Computed values

ordered Mg$_{0.5}$Cd$_{0.5}$ [Pmma], relaxed using the r2SCAN functional, b the shortest axis and c the longest by PBEsol => mean Fermi velocity 11.8 ×10⁵ m/s
orthorhombic nickel monosilicide [Pnma], relaxed using the r2SCAN functional, b the shortest axis and c the longest by HSE06 => mean Fermi velocity 9.52 ×10⁵ m/s
Sc3TlC [Pm-3m], r2SCAN structure by HSE06 (remark: its Fermi surface is small, so slight doping could change this greatly) => mean Fermi velocity 2.91 ×10⁵ m/s
LuAuSi [P$\bar{6}$m2], at the r2SCAN equilibrium geometry by HSE06 => mean Fermi velocity 7.32 ×10⁵ m/s